Calculated properties

## amorphous SiO2 surface at a coverage of 4.1 OH per nm², surface O atom (bonded to 2 Si, and to Hf of the adsorbate; 2.3 Å below the adsorbate-free surface's top heavy atom) beside intact adsorbed Hf(OMe)4, adsorption density 0.69 nm⁻²
HSE06 ΔSCF on r²SCAN+rVV10 geometries results
remark: its lab check passed, but had no case like this; one small patch, and a learned potential made the glass; the surface is metastable, as it has a lower form
core-level O 1s binding energy (from the vacuum level of the adsorbate-free surface, calibrated to one measured line): 538.32 eV
core-level O 1s binding-energy shift (relative to the substrate's own line): 0.15 eV

## amorphous Al2O3 with 7.2 OH per nm², surface O atom (bonded to 2 Al; accepting an H bond from N; 2.3 Å below the adsorbate-free surface's top heavy atom) beside reacted Hf(NEtMe)4 (turned into C12H33HfN4 (with H from the slab, on O)), coverage 0.45 per nm²
r²SCAN ΔSCF on r²SCAN+rVV10 geometries results
remark: its lab check passed, but had no case like this; one small patch, and a learned potential made the glass; the surface is metastable, as it has a lower form; other products may be lower
core-level O 1s binding energy (from the vacuum level of the adsorbate-free surface, calibrated to one measured line): 535.31 eV
core-level O 1s binding-energy shift (relative to the substrate's own line): -0.72 eV
initial-state part of the O 1s shift (relative to the substrate's own line): -0.51 eV
final-state (screening) part of the O 1s shift (relative to the substrate's own line): -0.21 eV

## amorphous HfO2 with 6.7 OH per nm², surface O atom (bonded to 2 H and Hf; donating an H bond to Cl, donating an H bond to O; 1.2 Å below the adsorbate-free surface's top heavy atom) beside intact adsorbed BCl3, coverage 0.84 per nm²
PBEsol ΔSCF on r²SCAN+rVV10 geometries results
remark: its lab check passed, but had no case like this; one small patch, and a learned potential made the glass; a bond of the surface opens
core-level O 1s binding energy (from the vacuum level of the adsorbate-free surface, calibrated to one measured line): 537.49 eV
core-level O 1s binding-energy shift (relative to the substrate's own line): 2.97 eV